r²SCAN run on Bi2PdHfO6 [P21/c] finished: mean atomic volume = 14.1 Å3/atom
r2SCAN+rVV10 run on AlHTe [P21/c] finished: total magnetic moment per atom = 0.00 μ_B/atom